Relaxed structures from a DFT study of these cases:
- atomic N on the Nb(110) surface; 1.6 N atoms/nm²
- subsurface interstitial N under the Nb(110) surface; 1.6 N atoms/nm²
- inward diffusion of N at the Nb(110) surface; 1.6 N atoms/nm²
- outward diffusion of N at the Nb(110) surface; 1.6 N atoms/nm²
- the transition state for diffusion of N into the Nb(110) surface; 1.6 N atoms/nm²

They can include metastable forms, forms that only their symmetry keeps from distorting, and reference structures, such as a clean host or a free molecule. Many lattices were held, and may come from another functional. Learned potentials proposed many of the starting structures, and made any amorphous part.

A slab (1 N and 48 Nb atoms), relaxed in rev-vdW-DF2 with the first 16 atoms held:
49
Lattice="8.0564 0 0 -2.6855 7.5957 0 0 0 25.1" pbc="T T F"
Nb 4.028 0 5.5
Nb 6.714 0.949 5.5
Nb 1.343 1.899 5.5
Nb 4.028 2.848 5.5
Nb -1.343 3.798 5.5
Nb 1.343 4.747 5.5
Nb 4.028 5.697 5.5
Nb -1.343 6.646 5.5
Nb 0 0 7.826
Nb 2.686 0.949 7.826
Nb 5.371 1.899 7.826
Nb 0 2.848 7.826
Nb 2.686 3.798 7.826
Nb 5.371 4.747 7.826
Nb 0 5.697 7.826
Nb 2.686 6.646 7.826
Nb 4.029 2.848 10.142
Nb 4.027 0 10.153
Nb 6.716 0.948 10.151
Nb 1.344 1.897 10.153
Nb -1.343 3.799 10.153
Nb 1.342 4.748 10.151
Nb 4.031 5.696 10.153
Nb -1.342 6.646 10.15
Nb 2.705 0.974 12.492
Nb 5.374 1.898 12.454
Nb 0.002 2.848 12.475
Nb 2.686 3.798 12.454
Nb 5.355 4.722 12.492
Nb -0.015 5.708 12.496
Nb 2.688 6.646 12.475
Nb -2.667 7.584 12.496
Nb 4.047 0.014 14.81
Nb 6.792 0.896 14.761
Nb 1.355 1.917 14.81
Nb 6.708 3.778 14.81
Nb 1.271 4.799 14.761
Nb 4.016 5.681 14.81
Nb 4.032 2.847 14.856
Nb -1.339 6.645 14.863
Nb 2.76 1.048 17.029
Nb 5.304 4.646 17.029
Nb 5.669 1.69 17.092
Nb 0.003 2.847 17.086
Nb 2.395 4.004 17.092
Nb -0.075 5.752 17.139
Nb 2.69 6.645 17.086
Nb -2.602 7.539 17.139
N 4.032 2.847 17.264

A slab (1 N and 48 Nb atoms), relaxed in rev-vdW-DF2 with the first 16 atoms held:
49
Lattice="8.0564 0 0 -2.6855 7.5957 0 0 0 25.1" pbc="T T F"
Nb 4.028 0 5.5
Nb 6.714 0.949 5.5
Nb 1.343 1.899 5.5
Nb 4.028 2.848 5.5
Nb -1.343 3.798 5.5
Nb 1.343 4.747 5.5
Nb 4.028 5.697 5.5
Nb -1.343 6.646 5.5
Nb 0 0 7.826
Nb 2.686 0.949 7.826
Nb 5.371 1.899 7.826
Nb 0 2.848 7.826
Nb 2.686 3.798 7.826
Nb 5.371 4.747 7.826
Nb 0 5.697 7.826
Nb 2.686 6.646 7.826
Nb 4.028 5.692 10.145
Nb 1.341 7.592 10.145
Nb 6.718 0.953 10.154
Nb 1.346 1.899 10.153
Nb 4.023 2.85 10.151
Nb -1.341 3.8 10.153
Nb 1.341 4.743 10.155
Nb -1.338 6.641 10.152
Nb 0.007 0.001 12.463
Nb 2.687 0.941 12.474
Nb 5.377 1.9 12.463
Nb -0.001 2.84 12.508
Nb 2.685 3.791 12.486
Nb 5.37 4.74 12.473
Nb 0.001 5.689 12.486
Nb 2.686 6.638 12.459
Nb 6.707 0.927 14.823
Nb 1.334 1.889 14.837
Nb 4.039 2.834 14.793
Nb -1.335 3.777 14.837
Nb 1.339 4.727 14.806
Nb 4.031 5.686 14.802
Nb -1.346 6.643 14.794
Nb 1.345 7.585 14.802
Nb 2.682 0.986 17.033
Nb 5.423 4.745 17.033
Nb 2.72 6.678 17.032
Nb 5.244 1.85 17.073
Nb 2.632 3.817 17.14
Nb 0.051 5.642 17.14
Nb 5.383 7.449 17.072
Nb -0.133 2.643 17.186
N 0.903 4.109 18.099

A slab (1 N and 48 Nb atoms), relaxed in rev-vdW-DF2 with the first 16 atoms held:
49
Lattice="8.0564 0 0 -2.6855 7.5957 0 0 0 25.1" pbc="T T F"
Nb 4.028 0 5.5
Nb 6.714 0.949 5.5
Nb 1.343 1.899 5.5
Nb 4.028 2.848 5.5
Nb -1.343 3.798 5.5
Nb 1.343 4.747 5.5
Nb 4.028 5.697 5.5
Nb -1.343 6.646 5.5
Nb 0 0 7.826
Nb 2.686 0.949 7.826
Nb 5.371 1.899 7.826
Nb 0 2.848 7.826
Nb 2.686 3.798 7.826
Nb 5.371 4.747 7.826
Nb 0 5.697 7.826
Nb 2.686 6.646 7.826
Nb 1.343 1.898 10.145
Nb 1.35 4.742 10.141
Nb 4.029 5.696 10.145
Nb -1.35 6.651 10.141
Nb 6.693 0.964 10.161
Nb 4.049 2.833 10.16
Nb -1.322 3.827 10.166
Nb 1.322 7.566 10.166
Nb 8.009 0.032 12.433
Nb 2.734 3.762 12.433
Nb 2.676 0.944 12.474
Nb 5.371 1.897 12.513
Nb 0.01 2.85 12.474
Nb 5.372 4.756 12.474
Nb 2.686 6.634 12.474
Nb 0 5.695 12.59
Nb 6.656 0.988 14.831
Nb 1.343 1.897 14.849
Nb 4.087 2.805 14.83
Nb -1.282 3.881 14.842
Nb 1.652 4.527 14.844
N 0.001 5.695 14.81
Nb 4.029 5.694 14.849
Nb -1.651 6.862 14.844
Nb 1.283 7.509 14.841
Nb 0.001 5.695 16.989
Nb 2.681 0.939 17.118
Nb 5.371 1.897 17.07
Nb 0.006 2.855 17.118
Nb 5.378 4.753 17.118
Nb 2.679 6.636 17.119
Nb 7.986 0.048 17.205
Nb 2.757 3.746 17.205

A slab (1 N and 48 Nb atoms), relaxed in rev-vdW-DF2 with the first 16 atoms held:
49
Lattice="8.0564 0 0 -2.6855 7.5957 0 0 0 25.1" pbc="T T F"
Nb 4.028 0 5.5
Nb 6.714 0.949 5.5
Nb 1.343 1.899 5.5
Nb 4.028 2.848 5.5
Nb -1.343 3.798 5.5
Nb 1.343 4.747 5.5
Nb 4.028 5.697 5.5
Nb -1.343 6.646 5.5
Nb 0 0 7.826
Nb 2.686 0.949 7.826
Nb 5.371 1.899 7.826
Nb 0 2.848 7.826
Nb 2.686 3.798 7.826
Nb 5.371 4.747 7.826
Nb 0 5.697 7.826
Nb 2.686 6.646 7.826
Nb 1.32 1.924 10.107
Nb -1.371 6.606 10.125
Nb 1.375 7.583 10.107
Nb 6.72 0.961 10.161
Nb 4.035 2.858 10.159
Nb 6.707 3.79 10.191
Nb 1.351 4.757 10.161
Nb 4.023 5.687 10.191
Nb 2.565 0.778 12.262
Nb 8.004 0.034 12.504
Nb 0.023 2.886 12.508
Nb 0.05 5.658 12.505
Nb 2.714 6.68 12.508
Nb 5.312 1.947 12.573
Nb 2.751 3.758 12.573
Nb 5.41 4.801 12.561
N 3.401 1.961 13.692
Nb 4.054 0.16 14.835
Nb 1.486 1.976 14.835
Nb 6.769 1.044 14.897
Nb -1.212 3.895 14.912
Nb 1.414 4.83 14.897
Nb 4.077 5.852 14.912
Nb -1.281 6.733 14.865
Nb 4.221 3.12 15.15
Nb 0.106 0.153 17.129
Nb 0.109 5.848 17.129
Nb 2.771 1.07 17.166
Nb 5.488 1.949 17.226
Nb 0.081 2.949 17.159
Nb 2.693 3.925 17.226
Nb 5.5 4.93 17.182
Nb 2.753 6.756 17.159

A slab (1 N and 48 Nb atoms), relaxed in rev-vdW-DF2 with the first 16 atoms held:
49
Lattice="8.0564 0 0 -2.6855 7.5957 0 0 0 25.1" pbc="T T F"
Nb 4.028 0 5.5
Nb 6.714 0.949 5.5
Nb 1.343 1.899 5.5
Nb 4.028 2.848 5.5
Nb -1.343 3.798 5.5
Nb 1.343 4.747 5.5
Nb 4.028 5.697 5.5
Nb -1.343 6.646 5.5
Nb 0 0 7.826
Nb 2.686 0.949 7.826
Nb 5.371 1.899 7.826
Nb 0 2.848 7.826
Nb 2.686 3.798 7.826
Nb 5.371 4.747 7.826
Nb 0 5.697 7.826
Nb 2.686 6.646 7.826
Nb 6.702 0.941 10.14
Nb 1.341 1.896 10.136
Nb -1.346 6.632 10.14
Nb 4.02 0.001 10.157
Nb 4.029 2.857 10.162
Nb -1.339 3.79 10.156
Nb 1.35 4.751 10.162
Nb 4.026 5.693 10.18
Nb 2.71 0.938 12.428
Nb -0.019 2.866 12.427
Nb 5.352 7.567 12.443
Nb 5.373 1.901 12.478
Nb 2.684 3.796 12.505
Nb 5.359 4.728 12.521
Nb 0.001 5.699 12.479
Nb 2.672 6.628 12.521
Nb 1.248 1.763 14.601
Nb 4.032 0.031 14.814
Nb 6.664 0.97 14.818
Nb -1.312 3.81 14.816
Nb -1.305 6.604 14.819
Nb 3.981 2.905 14.923
Nb 1.414 4.723 14.923
Nb 4.058 5.735 14.864
N 2.08 2.943 16.091
Nb 2.671 1.044 17.018
Nb 0.096 2.863 17.019
Nb 0.023 0.028 17.1
Nb 5.381 1.967 17.115
Nb 5.495 4.804 17.108
Nb 0.064 5.726 17.117
Nb 2.701 6.78 17.106
Nb 2.9 4.097 17.513
